First-principles data

* bare NiSi(010), in the setting Pnma, whose b is the shortest axis, surface Ni atom (bonded to H and 5 Si, and to Si of the adsorbate; 0.2 Å above the adsorbate-free surface's top heavy atom) beside intact adsorbed SiH3, coverage 0.89 per nm²: r²SCAN on r²SCAN+rVV10 geometries (remark: the thin slab distorts; the surface is metastable, as it has a lower form; at best metastable, as a reacted form is lower) ground-state Bader charge of Ni -0.20 e, atoms-in-molecules (AIM) charge on Ni with the core vacancy present and its charge counted 0.12 e